Simulation summary

Calculations on interstitial O near the interface of Al2O3 on As-terminated In0.5Ga0.5As(001) (0.0 Å into the amorphous Al2O3 from interface 1, the upper As-terminated (001) face of In0.5Ga0.5As against Al2O3, bonded to 2 Al + 1 Ga at charge 0, bonded to 2 Al at charge -2) with HSE06 hybrid DFT (remark: one site in one model; shallow levels aren't counted; the defect moves or rebonds away from this site) yield a defect charge q stable over the whole In$_{0.5}$Ga$_{0.5}$As bandgap of 0.00 e.